Simulation summary

InGaSe2 in R3m, no. 160, free-standing 2D crystal, 2 layers | PBE+D3(BJ) (remark: doubtful) | CBM depth below vacuum 4.73 eV